Computed values

We ran r2SCAN+rVV10 on a rhodium atom occupying an antimony lattice site in BiSbTe3 (space group #10) (alloy with ordered site occupancies) and found that its rhodium Bader net charge at a total defect charge of 0 is -0.01 e.